{"compound": "SrCu16Be7Ge7SiSe32", "space_group": "No. 111", "method": "DFT-HSE06", "magnetic moment [μB/atom]": 0.00}
{"compound": "Hf3Au4Sn4", "space_group": "Pmn21", "method": "DFT-r2SCAN", "magnetic moment [μB/atom]": 0.00}